Simulation summary

Calculations on a free-standing (011) slab of nonpolar orthorhombic (Pbcn) ZrO2 with 12 cation layers (hkl relative to a 5.0 Å × 5.6 Å × 5.2 Å cell, unpassivated) with r²SCAN+rVV10 (remark: the same calculation in HSE06 missed its lab check; the Pbcn crystal isn't quite a minimum; it may have no barrier to the lower form; only metastable; the k-mesh can miss a band edge) yield an IP (bulk VBM, average of both sides) of 6.89 eV.

Calculations on a T-phase (P42/nmc) Hf0.5Zr0.5O2 (101) film with 6 layers of metal ions and vacuum on both sides (indexed on a 3.6 × 3.6 × 5.2 Å cell, Hf and Zr in alternate planes, bare, doped with 1 La for Hf and 1 F for O per 45 Å² cell, dopants in the second cation layer) with r²SCAN+rVV10 (remark: not checked against measurements; includes a move of the F to the surface; the k-mesh can miss a band edge) yield an E_vac − E_VBM at the surface closest to the dopants of 6.98 eV, an ionization energy at the surface far from the dopants of 7.15 eV, an E_EA at the dopant-side face of 2.73 eV, an electron affinity E_ea of the film face away from the dopants of 2.90 eV and a computed energy gap (counting any surface states) of 4.25 eV.

With HSE06 on r²SCAN+rVV10 geometries, we obtain for a T-phase (P42/nmc) Hf0.5Zr0.5O2 (100) film with 8 layers of metal ions and vacuum on both sides (planes indexed in a 3.6 × 3.6 × 5.2 Å lattice, alternating hafnium and zirconium planes, NH replacing oxygen at 1 site(s) per 37 Å² on each face) (remark: this method missed its lab check; it may have no barrier to the lower form; sensitive to the arrangement of H; only metastable; the k-mesh can miss a band edge) an IP (bulk VBM, average of both sides) of 7.19 eV.

Calculations on a free-standing (001) film of 6 cation layers cut from antipolar orthorhombic (Pbca) HfO2 (indexed on a 10.0 × 5.2 × 5.0 Å cell, bare, doped with 1 Ti for Hf per 52 Å² cell, dopants in the middle layers) with r²SCAN+rVV10 (remark: not checked against measurements; the k-mesh can miss a band edge) yield an ionisation potential referenced to the higher of the two faces' vacuum levels of 7.08 eV, an IE (lower-E_vac face) of 6.88 eV, an E_EA on the high-vacuum-level side of the film of 4.36 eV, an electron affinity χ at the face with the lower vacuum level of 4.16 eV and a computed energy gap (counting any surface states) of 2.72 eV.

Calculations on a free-standing fluorite (Fm-3m) CeO2(100) slab with 6 cation layers (relaxed in-plane lattice parameters, as-cut surface areas, clean surfaces) with one-shot HSE06 on r²SCAN+rVV10 orbitals and geometries (remark: this method missed its lab check; the k-mesh can miss a band edge) yield an IP (bulk VBM, average of both sides) of 8.30 eV.

With r²SCAN+rVV10, we obtain for an antipolar Pbca HfO2 (211) slab in vacuum (5 cation layers) (Miller indices referred to a 10.0 × 5.2 × 5.0 Å cell, NH substituted for O, 4 per 89 Å² surface cell on each side) (remark: the same calculation in HSE06 missed its lab check; sensitive to the arrangement of H; the k-mesh can miss a band edge) an IP (bulk VBM, average of both sides) of 6.64 eV.

With one-shot HSE06 on r²SCAN+rVV10 orbitals and geometries, we obtain for a free-standing (010) film of 6 cation layers cut from polar orthorhombic (Pca21) ZrO2 (polar axis c, 2×1 cell, bare, doped with 1 Al for Zr and 1 interstitial H per 54 Å² cell, dopants in the middle layers) (remark: not checked against measurements; the k-mesh can miss a band edge) an ionisation potential referenced to the higher of the two faces' vacuum levels of 8.86 eV, an IE (lower-E_vac face) of 8.76 eV, an E_EA on the high-vacuum-level side of the film of 3.98 eV, an electron affinity χ at the face with the lower vacuum level of 3.89 eV and a computed energy gap (counting any surface states) of 4.88 eV.